First-principles data

- SrPt₃P (space group Pm, monoclinic), neutral point defect Sr_Pt (12-fold site), supercell of 30 atoms: r²SCAN+rVV10 electronic DOS in a window of about ±0.4 eV centered on the Fermi energy 0.410 states/eV per atom